gaseous AlMe2(OtBu), name: (tert-butoxo)dimethylaluminium by G0W0@ωB97X-D3(BJ)//ωB97X-D3(BJ) => vertical ionization energy from occupied level 1 (counted from the HOMO, degenerate levels as one) 9.8 eV
zinc-blende SiGe (space group F-43m), B on Ge's site next to a vacancy of Ge, an ordered alloy, net spin 0 μB at charge -1 and 1 μB at charge -2, in a metastable form at charge -1 by HSE06 (remark: the same atoms are lower as another defect; the spin is unsure; the pair isn't bound at some charges; such values missed their lab check) => emission linewidth at 0 K for electron capture by the -1 charge state 0.11 eV, free-to-bound emission linewidth at 0 K (hole capture in charge state -2) 0.14 eV
amorphous In-Ga-Zn oxide (In:Ga:Zn = 2:1:3), In atom (bonded to 6 O at 2.15 to 2.30 Å), defect-free, quenched sample 4 by r2SCAN with semicore states (remark: such values missed their lab check, which had only other elements; a learned potential made the glass) => C_Q(¹¹⁵In) 186 MHz
near-interface V_O, SiO2 on Si-strained Si0.75Ge0.25(001), 2.0 Å into the amorphous SiO2 from interface 1, total charge 0, reaction: Si-Si + HF → Si-F + H-Si by r2SCAN (remark: one path at one site in one model; may include a change elsewhere in the stack; not checked against measurements) => initial-state energy relative to the isolated neutral site and gas-phase HF -0.21 eV, transition-state energy relative to the isolated neutral site and gas-phase HF 0.84 eV, formation energy of the final state from the neutral site and gas-phase HF -1.70 eV
TiN(111), with a full layer of NH in the places of the next N, I atom (in I3Ti; bonded to Ti; accepting an H bond from N; one of 3 alike) of the adsorbed product of the step N-H* + TiI4 → N-TiI3* + HI, coverage 1.08 per nm² by r2SCAN ΔSCF on r2SCAN+rVV10 geometries (remark: its lab check passed, but had no case like this; an idealized termination; the product may have lower forms) => I 3d5/2 binding energy (referenced to the Fermi level, calibrated to one measured line) 618.56 eV
reaction Ru(Me-amd)(CO)* → Ru(CO)* + Me-amd* on Ru(10-15) precovered with 11.8 O per nm², 1.35 nm² cell, Me-amd: N,N'-dimethylacetamidinate by r2SCAN+rVV10//rev-vdW-DF2 (remark: the same calculation in rev-vdW-DF2 missed its lab check on clean surfaces' barriers; the saddle has no imaginary mode on a rigid slab; the search may have missed a lower arrangement of the layer; DFT didn't follow the whole path; it binds differently on the clean surface) => transition-state destabilization relative to the clean surface, both energies referenced to the gas (positive = less stable) 3.16 eV
amorphous ZnSnO3, reaction Zn-O + H2O → Zn-OH + H-O of one molecule with one Zn-O bond, at one 2.06 Å bond picked as typical, with the attacked Zn bonded to 5 O, and the leaving O to 2 Sn and 2 Zn at angles of 104°, 109° and 110° to the bond by PBE0-D3(BJ) on r2SCAN+rVV10 geometries (remark: barely checked against measurements; a learned potential made the glass; other bonds change too; probably about 0.2 eV too low, to judge by coupled cluster on molecules; the search is unsure in glasses with a metal; the highest of 2 saddles; the H passes by way of another atom; the energy may include a settling of the glass; a higher saddle may lie on the way) => energy of the transition state with respect to the separated reactants (free molecule and glass) 1.37 eV
bilayer of a-Al2O3 on top of a-InGaZn4O7, Al atom (bonded to 4 O at 1.70 to 1.80 Å; 2.7 Å from the defect's centre; 1.4 Å into the amorphous InGaZn4O7 from the interface) at an O vacancy with added N (charge +2; spin moment 1 μB; 0.6 Å into the amorphous InGaZn4O7 from the interface) in a stack by PBEsol ΔSCF on HSE06 geometries (remark: atoms' shifts narrowly missed their lab check; one small model of the interface; includes a wider rearrangement of the stack; the frozen core made Al's shifts 12% off in test molecules; includes this model's interface dipole) => Al 2p binding energy shift due to initial-state effects, relative to the line averaged over the interior of the amorphous Al2O3 before the defect is introduced 0.58 eV, Al 2p binding energy shift arising from final-state effects, relative to the average line inside the amorphous Al2O3 in the absence of the defect -0.34 eV
bixbyite indium oxide (space group No. 206), gallium–vacancy complex (Ga_In–V_In), minimum-energy configuration at every charge state by r2SCAN (remark: not checked against measurements) => relaxation volume at charge -1, Fermi level at the top of the valence band -8.8 Å^3, ΔV_rel (q = -1, EF = EC) -14.2 Å^3, lowest (most negative or least positive) strain derivative of the formation energy among defect orientations, (001) biaxial tension, charge state -1, Fermi level at the valence band maximum 43 meV/%, maximum dE_f/dε over defect orientations for biaxial tensile strain in the (001) plane, q = -1, EF at the VBM 179 meV/%, minimum ∂E_form/∂ε over orientations, uniaxial tension along [110] with lateral relaxation, charge state -1, Fermi level at Ev 3 meV/%, formation energy change per unit tensile strain under [110] uniaxial stress, highest value over orientations, q = -1, EF at the valence band maximum 112 meV/%
pre-reaction complex of the gas-phase protolysis MoBr4 + (CH3)2NNH2 → Mo(CH3N(CH3)NH)Br3 + HBr, triplet multiplicity by ωB97M-V//ωB97X-D3(BJ) (remark: not checked against measurements) => enthalpy relative to the separated reactants at 298 K -107.7 kJ/mol
copper (Cu) (space group No. 225), yttrium diffusion via vacancies, occupying the Cu lattice site, associated with a missing Cu atom by PBEsol on r2SCAN geometries (remark: the same calculation in r2SCAN missed its lab check on differences between solutes) => Q with thermal equilibrium vacancies 1.40 eV, Q at fixed vacancy concentration 0.15 eV
4H-SiC (space group P63mc), Ru on Si's site, on the hexagonal site of Si, net spin 1 μB at charge +1 and 0 μB at charge 0 by HSE06 (remark: such barriers missed their lab check, and real ones can be far lower) => Eb,p (classical, CC diagram, q = 0 before capture) 0.24 eV, ΔEb for h⁺ capture (Marcus), initial charge state 0 0.23 eV
InGaZnO4 (space group P2/m), Si on Ga's site next to interstitial F, with its cations ordered, net spin 1 μB at charge +1 and 0 μB at charge 0, in a metastable form at charge 0 by HISS (remark: the same atoms are lower as another defect; such values missed their lab check) => Franck–Condon shift dFC in charge state +1, from the geometry of charge state 0 1.53 eV, Franck–Condon shift dFC in charge state 0, from the geometry of charge state +1 2.08 eV
α-cristobalite SiO2(101) slab with 4.9 single Si–OH groups per square nanometer of surface, reaction Al-O-H* + SiMe3(NMe2) → Al-O-SiMe3* + HNMe2 (next cycle's ligand exchange; following O-H* + AlMe3 → O-AlMe2* + CH4 and then O-AlMe2* + H2O → O-AlMe(OH)* + CH4 and then O-AlMe(OH)* + H2O → O-Al(OH)2* + CH4; the grafted Al is bonded to one O and one OH of the surface), periodic cell with a 1.63 nm² cross section by rev-vdW-DF2//r2SCAN+rVV10 (remark: r2SCAN+rVV10 missed its lab check on barriers; a higher saddle may lie on the way; the barrier may be largely the molecule's release from another site; the saddle covers only a later part of the step; the starting surface has a lower form) => Ea (from the adsorbed state) 1.12 eV, E(TS) − E(separated reactants) -0.03 eV
N-on-O substitution close to the Al2O3/Al0.25Ga0.75N(0001) heterointerface, amorphous Al2O3 side of interface 1, 0.7 Å in, Al0.25Ga0.75N Ga face (0001), bonded to 2 Al + 1 Ga by TASK (remark: one site in one model; the glass itself may hold the carrier; the same calculation in HSE06 missed its lab check) => thermodynamic charge transition level ε(+1/0) referenced to the Al0.25Ga0.75N valence band maximum 0.57 eV
tantalum carbide (TaC) (space group No. 225), Mg_i diffusion by PBEsol on r2SCAN geometries (remark: not checked against measurements) => activation energy for migration in three dimensions 1.68 eV, transition-state solution energy of Mg, highest saddle, vs. elemental bulk Mg 11.64 eV
hydroxylated α-Al2O3(1-102), with 4.1 terminal OH and 4.1 bridging OH per nm², after adsorbing 1.6 HCl per nm², lateral cell area of 1.22 nm² by r2SCAN+rVV10 (remark: from a provisional projection; the starting surface has a lower form) => initial mean ICOHP of intact Al–O backbonds, surface Al later bonded to 1 added Cl -4.15 eV, avg. ICOHP (Al–O back bonds, intact), after modification, surface Al bound to 1 added Cl -4.48 eV
Hf0.5Zr0.5O2, polar orthorhombic phase (Pca21), epitaxially strained to the (011) plane of the polar phase at -3% biaxial strain, in its own lowest-energy orientation, single Hf16Zr16O64 SQS by HSE06 on r2SCAN+rVV10 geometries (remark: not checked against measurements) => energy referenced to the polar Pca21 film 0.0 meV per formula unit
HF-induced splitting of Si(OH)2F-OSi(OH)3 (SiO2 model cluster) at its Si–O bond under aqueous conditions, etchant at 1 mol/L, no additional explicit waters, associative path by LC-ωPBE-D3(BJ)/SMD//B3LYP-D4 (remark: this method missed its lab check) => ΔG‡ at 25 °C (maximum rise in G from the reactants or any prior minimum) 94.8 kJ/mol, common logarithm of the transition-state theory (TST) rate per bond per second in 1 molar etchant at 25 °C -3.8
the reaction Ir(acac)3* → Ir(CH3C(O)CC(CH3)O)(acac)2* + H* on Ir(111) precovered with 3.7 CO per nm², 1.61 nm² cell, acac: acetylacetonate by harmonic transition-state theory on optB88-vdW//rev-vdW-DF2 (remark: the same calculation in rev-vdW-DF2 missed its lab check on clean surfaces' barriers; any barrier to entering the layer is left out; may be too fast, as any rise to the separated fragments isn't counted) => log10 γ (reaction probability per gas-phase collision with the surface, no blocking by the layer, 300 °C) -0.1
ordered Mg0.5Zn0.5O (space group No. 26), tungsten in an interstitial position, ordered alloy by DD-RSH-CAM (remark: this charge state isn't settled) => shortest W–O bond length, q = +6 1.87 Å, shortest W–O bond length, q = +5 1.88 Å, shortest W–O bond length, q = +4 1.83 Å, shortest W–O bond length, q = +3 1.84 Å, shortest W–O bond length, q = +2 2.08 Å, shortest W–O bond length, q = +1 1.76 Å
clean C54-TiSi2(001) slab, N atom (in C9H24N3Ti; bonded to 2 C and Ti, and to Ti of the surface) of reacted Ti(NEtMe)4 (split into C9H24N3Ti (on Si and Ti) and C3H8N (on Ti)), adsorbed at a surface density of 0.64 × 10¹⁴ per cm² by r2SCAN on r2SCAN+rVV10 geometries (remark: the thin slab distorts; the surface is metastable, as it has a lower form; other products may be lower) => ground-state q_Bader(N) -1.27 e, q_Bader(N) with the core hole (hole charge included) -1.21 e, core-hole-induced increase in the adsorbate's Bader electron count (overestimates CT) 0.61
a-In–Ga–Zn–O with cation ratio In:Ga:Zn = 5:1:6, O atom (bonded to 3 In; 2.65 Å from the defect) at an O vacancy holding one H (charge -1; as H on metal; the missing O was bonded to 3 In and 1 Ga; nearest metals In at 2.2 Å, In at 2.6 Å, Ga at 2.7 Å, In at 2.8 Å and In at 3.3 Å) by LAK on r2SCAN geometries (remark: such values missed their lab check; a learned potential made the glass; it may ionize in a larger cell; metals trap two of the electrons, and in HSE06 such forms are almost never as stable as charge +1) => oxygen-17 quadrupolar coupling C_Q 3.98 MHz
adsorbed Mo(C6H6)2 on Mo(110) with preadsorbed H at 4.6 atoms/nm², simulation cell of 1.75 nm² in the surface plane by RPBE//rev-vdW-DF2 (remark: the same calculation in rev-vdW-DF2 missed its lab check on clean surfaces) => adsorption energy ΔE_ads (exothermic negative) -0.08 eV